H2O + Si(SiH3)2(OSiH3)2 reaction yielding Si(OH)(SiH3)(OSiH3)2 + SiH4 in water, in pure water, 1 M undissociated molecules, continuum solvation only | ωB97M-V/SMD//B3LYP-D4 (remark: checked against only a few measurements) | Gibbs energy of reaction at 25 °C: -128.6 kJ/mol | electronic energy of reaction: -114.3 kJ/mol
aqueous reaction between CH3C(O)OOH and the [Si(OH)3(SiH2BH3)]⁻ anion yielding CH3COOH and [Si(OH)3(OSiH2BH3)]⁻, in pure water, 1 M undissociated molecules, continuum solvation only | ωB97M-V/C-PCM//B3LYP-D4 (remark: checked against only a few measurements) | Gibbs energy of reaction at 25 °C: -551.9 kJ/mol
reaction HBr + Ge(OH)3(OGe(OH)3) → GeBr(OH)3 + Ge(OH)4 in aqueous solution, in pure water, 1 M undissociated molecules, continuum solvation only | ωB97M-V/SMD//B3LYP-D4 (remark: checked against only a few measurements) | Gibbs energy of reaction at 25 °C: -37.4 kJ/mol | electronic energy of reaction: -34.1 kJ/mol
the aqueous reaction HF + SiH(OH)(SiH3)2 → SiF(OH)(SiH3)2 + H2, undissociated molecules at 1 mol/L in pure water, no explicit solvent | DLPNO-CCSD(T)/CBS//B3LYP-D4 plus ωB97M-V/SMD solvation (remark: checked against only a few measurements; the continuum hydrates HF too weakly) | Gibbs energy of reaction at 25 °C: -104.6 kJ/mol
SiF(SiH3)3 + H2O reaction yielding HF + Si(OH)(SiH3)3 in water, in pure water, 1 M undissociated molecules, continuum solvation only | ωB97M-V/C-PCM//B3LYP-D4 (remark: checked against only a few measurements) | Gibbs energy of reaction at 25 °C: 28.6 kJ/mol
aqueous reaction HF + H16Si10 (SMILES [SiH2]1[SiH]2[SiH2][SiH]3[SiH2][SiH]1[SiH2][SiH]([SiH2]2)[SiH2]3) → H17FSi10 (SMILES F[SiH2][SiH]1[SiH2][SiH]2[SiH2][SiH2][SiH2][SiH]([SiH2]1)[SiH2]2), in pure water, 1 M undissociated molecules, continuum solvation only | ωB97M-V/C-PCM//B3LYP-D4 (remark: checked against only a few measurements) | Gibbs energy of reaction at 25 °C: -62.8 kJ/mol
the aqueous reaction H2O2 + Zn(OH)(OSn(OH)3)(H2O)2 → Sn(OH)3(OOH) + Zn(OH)2(H2O)2, undissociated molecules at 1 mol/L in pure water, no explicit solvent | PBE0-D3(BJ)/SMD//B3LYP-D4 (remark: checked against only a few measurements) | Gibbs energy of reaction at 25 °C: 22.4 kJ/mol
the aqueous reaction Si(OH)2(CH3)(OSiH3) + H2O2 → Si(OH)2(CH3)(OOH) + SiH3(OH), undissociated molecules at 1 mol/L in pure water, no explicit solvent | ωB97M-V/SMD//B3LYP-D4 (remark: checked against only a few measurements) | Gibbs energy of reaction at 25 °C: 25.6 kJ/mol | electronic energy of reaction: 29.4 kJ/mol
aqueous reaction H2O + [PH(O)2(OPH(O)2)]²⁻ → [PH(O)2(OH)]⁻ + [PH(O)2(OH)]⁻, in pure water, 1 M undissociated molecules, continuum solvation only | LC-ωPBE-D3(BJ)/SMD//B3LYP-D4 (remark: checked against only a few measurements; continuum solvation is poor at so high a charge) | Gibbs energy of reaction at 25 °C: -11.1 kJ/mol
CH3C(O)OOH + SiH2(OH)(SiH2OH) reaction yielding CH3COOH + SiH2(OH)(OSiH2OH) in water, in pure water, 1 M undissociated molecules, continuum solvation only | DLPNO-CCSD(T)/CBS//B3LYP-D4 plus ωB97M-V/SMD solvation (remark: checked against only a few measurements) | Gibbs energy of reaction at 25 °C: -581.5 kJ/mol
HF + GeH(OH)(GeH3)2 reaction yielding H2O + GeHF(GeH3)2 in water, in pure water, 1 M undissociated molecules, continuum solvation only | r²SCAN-D4/SMD//B3LYP-D4 (remark: checked against only a few measurements; the continuum hydrates HF too weakly) | Gibbs energy of reaction at 25 °C: -32.9 kJ/mol
the aqueous reaction SiF2(OSiH3)2 + NH2OH → SiF2(ONH2)(OSiH3) + SiH3(OH), undissociated molecules at 1 mol/L in pure water, no explicit solvent | DLPNO-CCSD(T)/CBS//B3LYP-D4 plus ωB97M-V/SMD solvation (remark: checked against only a few measurements) | Gibbs energy of reaction at 25 °C: 23.5 kJ/mol
aqueous reaction CH3C(O)OOH + H16Si10 (SMILES [SiH2]1[SiH]2[SiH2][SiH]3[SiH2][SiH]1[SiH2][SiH]([SiH2]2)[SiH2]3) → CH3COOH + H16OSi10 (SMILES O1[SiH2][SiH]2[SiH2][SiH]3[SiH2][SiH]1[SiH2][SiH]([SiH2]2)[SiH2]3), in pure water, 1 M undissociated molecules, continuum solvation only | LC-ωPBE-D3(BJ)/SMD//B3LYP-D4 (remark: checked against only a few measurements) | Gibbs energy of reaction at 25 °C: -456.5 kJ/mol
H2O + Si(GeH3)(OSiH3)3 reaction yielding Si(OH)(OSiH3)3 + GeH4 in water, in pure water, 1 M undissociated molecules, continuum solvation only | PBE0-D3(BJ)/SMD//B3LYP-D4 (remark: checked against only a few measurements) | Gibbs energy of reaction at 25 °C: -95.1 kJ/mol
NH2OH + Si(OH)3(NH2) reaction yielding NH3 + Si(OH)3(ONH2) in water, in pure water, 1 M undissociated molecules, continuum solvation only | LC-ωPBE-D3(BJ)/SMD//B3LYP-D4 (remark: checked against only a few measurements) | Gibbs energy of reaction at 25 °C: -25.4 kJ/mol
SiH3F + H2O reaction yielding SiH2F(OH) + H2 in water, in pure water, 1 M undissociated molecules, continuum solvation only | ωB97M-V/C-PCM//B3LYP-D4 (remark: checked against only a few measurements) | Gibbs energy of reaction at 25 °C: -93.3 kJ/mol
HF + SiH(OH)(SiH3)2 reaction yielding SiHF(OH)(SiH3) + SiH4 in water, in pure water, 1 M undissociated molecules, continuum solvation only | ωB97M-V/C-PCM//B3LYP-D4 (remark: checked against only a few measurements) | Gibbs energy of reaction at 25 °C: -146.0 kJ/mol
reaction HF + Hf(OH)3(OAl(OH)2(H2O)) → Al(OH)3(H2O) + HfF(OH)3 in aqueous solution, in pure water, 1 M undissociated molecules, continuum solvation only | PBE0-D3(BJ)/SMD//B3LYP-D4 (remark: checked against only a few measurements; the continuum hydrates HF too weakly) | Gibbs energy of reaction at 25 °C: -37.2 kJ/mol
the aqueous reaction HF + GeF(GeH3)3 → GeF2(GeH3)2 + GeH4, undissociated molecules at 1 mol/L in pure water, no explicit solvent | DLPNO-CCSD(T)/CBS//B3LYP-D4 plus ωB97M-V/SMD solvation (remark: checked against only a few measurements; the continuum hydrates HF too weakly) | Gibbs energy of reaction at 25 °C: -30.4 kJ/mol
Si(NH2)3(NHCH3) + HF reaction yielding CH3(NH2) + SiF(NH2)3 in water, in pure water, 1 M undissociated molecules, continuum solvation only | ωB97M-V/SMD//B3LYP-D4 (remark: checked against only a few measurements; the continuum hydrates HF too weakly) | Gibbs energy of reaction at 25 °C: -103.1 kJ/mol | electronic energy of reaction: -96.4 kJ/mol
the aqueous reaction H2O + Ge(OH)3(SiH3) → Ge(OH)4 + SiH4, undissociated molecules at 1 mol/L in pure water, no explicit solvent | PBE0-D3(BJ)/SMD//B3LYP-D4 (remark: checked against only a few measurements) | Gibbs energy of reaction at 25 °C: -18.5 kJ/mol
H3PO4 + SiF3(OS(O)2(OH)) → SiF3(OP(O)(OH)2) + H2SO4 (aqueous phase), in pure water, 1 M undissociated molecules, continuum solvation only | PBE0-D3(BJ)/SMD//B3LYP-D4 (remark: checked against only a few measurements) | Gibbs energy of reaction at 25 °C: -25.8 kJ/mol
H2O2 + Si(OH)3(SiH3) reaction yielding Si(OH)3(OOH) + SiH4 in water, in pure water, 1 M undissociated molecules, continuum solvation only | DLPNO-CCSD(T)/CBS//B3LYP-D4 plus ωB97M-V/SMD solvation (remark: checked against only a few measurements) | Gibbs energy of reaction at 25 °C: -103.0 kJ/mol
H2O + Ge(OH)3(GeH3) reaction yielding GeH4 + Ge(OH)4 in water, in pure water, 1 M undissociated molecules, continuum solvation only | PBE0-D3(BJ)/SMD//B3LYP-D4 (remark: checked against only a few measurements) | Gibbs energy of reaction at 25 °C: 0.4 kJ/mol